## Y2C3N6 [P-1], gold substitutional on yttrium, 1 in 6
HSE06 results
calculated widest gap near the Fermi level: 2.036 eV
calculated gap between filled and empty levels: 1.116 eV

## SiSbSe3, isolated sheet
mBEEF results
calculated widest gap near the Fermi level: 1.465 eV
calculated gap between filled and empty levels: 1.465 eV

## cadmium monosulfide [P6_3mc], neutral interstitial cadmium, 32-atom cell
HSE06 results
calculated widest gap near the Fermi level: 0.863 eV
calculated gap between filled and empty levels: 0.340 eV
experiment: undoped CdS (hexagonal (greenockite)): band gap 2.42 eV (direct)

## PbZrO3 [Pbam]
r2SCAN0+SOC results
calculated widest gap near the Fermi level: 4.624 eV
calculated gap between filled and empty levels: 4.624 eV